DFT results

At the ωB97M-V//ωB97X-D3(BJ) level, the gas-phase dissociative electron attachment e⁻ + ReO2(NMe2) → ReO(NMe2)⁻ + O (remark: not checked against measurements) shows a thermochemical threshold Eth(0 K) of 5.87 eV.

At the HSE06 hybrid DFT level, the Mg(Si)–O(N) complex in β-silicon nitride (P63/m) (charge 0, spin 1/2, on the N site with 3 Si at a mean 1.74 Å, about C1 symmetry, nucleus: Si with 4 N at 1.72 to 1.74 Å, 1.74 Å from the atom with the most spin, the lower in isotropic coupling's size of 2 such) shows a site spin magnetisation (Voronoi-cell integration) of 0.005 electrons, an atomic s spin population ρs (PAW sphere) of -0.003 electrons, a p-projected spin magnetization within the atom's PAW sphere of -0.007 electrons and a d-projected spin magnetization within the atom's PAW sphere of 0.008 electrons.

At the HSE06 (partly with r2SCAN force constants) + T-matrix and Boltzmann transport level, the point defect Cu(i) in 4H-silicon carbide (4H polytype, charge +1, no free-carrier scattering, 1e20 defects/cm³, averaged over directions) (remark: the same calculation in r2SCAN missed its lab check on dopants that give free carriers; the defect's scattering is probably a little low; from a small supercell, whose images affect the defect strongly) shows a lattice thermal conductivity κL at 300 K for a boundary mean free path of 20 nm of 25.9 W/mK, a lattice thermal conductivity κL at 300 K for a boundary mean free path of 100 nm of 55.8 W/mK and a lattice thermal conductivity κL at 300 K for a boundary mean free path of 1000 nm of 95.0 W/mK.

According to RPBE//rev-vdW-DF2, the reaction Al(CH3)3F* → Al(CH3)3* + F* on Al/Rh-terminated RhAl(110) (remark: this method puts whole depositions too far uphill) has a ΔE_rxn (species adsorbed separately) of 0.08 eV.